Cs (space group Im-3m) | DFT (PBE) | isotropic Poisson ratio (VRH) 0.333; vs measured: Poisson's ratio = 0.295
tiemannite (mercuric selenide), (110) face, film 4.3 angstroms in thickness | PBEsol+D3 (remark: doubtful: it includes the strain energy of another functional's geometry) | E_surf 0.30 J/m^2
titanium monoaluminide (TiAl) (space group P-6m2, no. 187), (11-20) face, film 8.5 angstroms in thickness | MACE-MPA-0 (machine-learned potential) | E_surf 1.56 J/m^2
PdFe3 (space group Fm-3m), (110) surface, 8.3 Å film | DFT (PBEsol) | mean distance to the closest neighbouring atom 2.469 Å | extent of the slab's atomic coordinates along the surface normal 6.298 Å | shortest interatomic distance 2.410 Å